Simulation summary

[HISS] Ge on Ga's site with added H near the interface of Al2O3 on cation-terminated In0.5Ga0.5As(001), 3.6 Å into the In0.5Ga0.5As from interface 1, its upper cation-terminated (001) face against Al2O3 (remark: one site in one model; a metastable level in HSE06; the same calculation in HSE06 missed its lab check): defect transition level (+1/0) above EV of In0.5Ga0.5As = 0.35 eV